Crystal, Space group, Case, Method, Remark, Result
Ag₂S₄SiZn(010) surface, Pc, -, RPBE, -, DFT (RPBE) adsorption energy for H* 1.26 eV
Ag₂HgSe₄Sn(001) surface, I-42m, -, RPBE, relaxed again to a volume 10% larger than its try's, DFT (RPBE) adsorption energy for H* 0.66 eV
AgCo₂Te₄(100) surface, Fd-3m, -, RPBE, -, DFT (RPBE) adsorption energy for H* 0.33 eV
CoSn₄(010) surface, Ccce, -, RPBE, -, DFT (RPBE) adsorption energy for H* 0.43 eV; OH adsorption energy (RPBE) 0.32 eV; ΔE_H* − ΔE_OH* from RPBE 0.11 eV
Ag₂Al₂S₃Te(101) surface, C2, -, RPBE, -, DFT (RPBE) adsorption energy for H* 0.29 eV
Cu₆Pd₁₂Pt, R-3, -, RPBE, -, DFT (RPBE) adsorption energy for H* -0.46 eV; OH adsorption energy (RPBE) 0.58 eV; ΔE_H* − ΔE_OH* from RPBE -1.04 eV
B₂NiW₂(112) surface, Immm, -, RPBE, -, DFT (RPBE) adsorption energy for H* -0.67 eV
BaIrO2, Cmcm, (110) surface, RPBE, -, DFT (RPBE) adsorption energy for H* 0.21 eV; DFT (RPBE) adsorption energy for O* 1.48 eV; hydrogen adsorption energy minus oxygen adsorption energy calculated with the RPBE functional -1.27 eV